crystal; symmetry; case; functional; mean distance from Si to its 8 nearest neighbours [Å]; mean distance from Ge to its 8 nearest neighbours [Å]
PtNiSiGe; Pm; 1 + 1 superlattice; DFT (LDA); 2.542; 2.550